According to r2SCAN, the 197Au Mössbauer spectrum of AuSn2 (I4/mcm) has a quadrupole splitting (Au) of 0.79 mm/s, a field gradient Vzz (Au) of 7.42 ×10²¹ V/m² and a field gradient's asymmetry (Au) of 0.00.

At the r2SCAN level, K3Sr2OsO6 (C2/m) shows a quadrupole coupling size (Os) of 19.9 MHz and a highest NQR line (Os) of 10.5 MHz.

At the r2SCAN level, 197Au Mössbauer spectroscopy of Pd4AuGa (Cmmm) shows a quadrupole splitting (Au) of -0.90 mm/s, a field gradient Vzz (Au) of -8.47 ×10²¹ V/m² and a field gradient's asymmetry (Au) of 0.07.

At the r2SCAN level, Pt2Ga13 (P-1) shows a field gradient Vzz (Pt) of -7.22 ×10²¹ V/m² and a field gradient's asymmetry (Pt) of 0.65.

At the r2SCAN level, NiRuIr (Ama2) shows a field gradient Vzz (Ir) of -4.88 ×10²¹ V/m², a field gradient's asymmetry (Ir) of 0.35, a quadrupole coupling size (Ir) of 96.3 MHz and a highest NQR line (Ir) of 49.2 MHz.

At the r2SCAN level, the 197Au Mössbauer spectrum of BaAu2Ga5 (C2/m) shows a quadrupole splitting (Au) of 0.86 mm/s, a field gradient Vzz (Au) of 8.07 ×10²¹ V/m² and a field gradient's asymmetry (Au) of 0.06.

At the r2SCAN level, V_Sn^0 in Ag3SnP7 (P21/m) (Sn-rich) shows a formation energy of 2.65 eV.

According to r2SCAN+rVV10, BaRhIrSb2 (I-4m2) has a field gradient Vzz (Ir) of 1.97 ×10²¹ V/m² and a field gradient's asymmetry (Ir) of 0.00.

At the r2SCAN level, CaEuAu2Ge2 (Imm2) shows a field gradient Vzz (Au) of 41.4 ×10²¹ V/m², a field gradient's asymmetry (Au) of 0.07, a quadrupole coupling size (Au) of 547 MHz and a highest NQR line (Au) of 274 MHz.

According to HSE06, Tb_i in terbium(III) phosphate (I41/amd) (remark: 4f levels left out) has a transition level below conduction band (-1/-3) of 1.78 eV.

According to r2SCAN with HSE06 band edges, C_N in Hf2ON2 (P1) (site 1a at 0.98 0.2 0.92, in the growth that favours it most) has a formation energy with Fermi level at valence band top (charge 0) of 2.85 eV and a formation energy with Fermi level at valence band top (charge -1) of 4.08 eV.

At the r2SCAN+SOC level, Ti4Mn3Ga (P4/mmm) shows a magnetic anisotropy constant of -0.10 MJ/m³ and a magnetic anisotropy energy of -0.024 meV per magnetic atom.